First-principles data

| compound | symmetry | system | functional | remark | result |
|---|---|---|---|---|---|
| the reaction Al(hfac)Cl* → AlCl* + hfac* on Al/Cu-terminated η2-CuAl(001) (axes b < c < a) | - | hfac: hexafluoroacetylacetonate | rev-vdW-DF2 | this method missed its lab check; the saddle has no imaginary mode on a rigid slab; the barrier may be too low, as DFT didn't follow the whole path | reaction barrier measured from the adsorbed reactant 1.72 eV |
| α-cristobalite SiO₂(101) with 4.9 Q³ silanols/nm² | - | O atom (in C3H11AlNO3; bonded to O and Al; accepting an H bond from O) of the adsorbed product of the step O-AlH2(NMe3)* + O3 → O-AlH(NMe3)(OOOH)* (earlier: AlH3(NMe3) binds at O-H and loses H as H2), surface coverage 0.61 nm⁻² | r2SCAN ΔSCF on r2SCAN+rVV10 geometries | its lab check passed, but had no case like this; the product may have lower forms; less sure, as electrons probably drifted into a level that the hole pulls down | O 1s binding energy (referenced to the vacuum level of the adsorbate-free surface, calibrated to one measured line) 538.93 eV; oxygen 1s core-electron binding energy shift (ΔCEBE) from the same level in the substrate 0.96 eV; O 1s final-state shift vs. the substrate line -0.36 eV |
| Ti2AlN | P63/mmc | B migration by the interstitial mechanism, in the fastest direction, within the (001) plane, under 1 bar each of B2H6 and H2, as if the solution stayed dilute and no compound formed | RPBE + harmonic transition-state theory on rescaled r2SCAN geometries and vibrations | not checked against measurements | log₁₀ of the permeability Φ (atoms m⁻¹ s⁻¹) at 100 °C 1.8; log₁₀ of the permeability Φ (atoms m⁻¹ s⁻¹) at 400 °C 13.1 |
| Y-doped monoclinic HfO₂ (P21/c) with Y on 6.25% of cation sites and charge-compensating vacancies on 1.56% of O sites | - | coherent with the (001) plane of the polar phase at +3% biaxial strain, in its own most stable orientation, one SQS supercell (Hf₃₀Y₂O₆₃) | HSE06 on r2SCAN+rVV10 geometries | not checked against measurements | highest occupied level relative to that of the polar Pca2_1 film, aligned at the anions 0.07 eV; ΔE_C relative to the polar Pca21 film (aligned at the anions) 0.20 eV |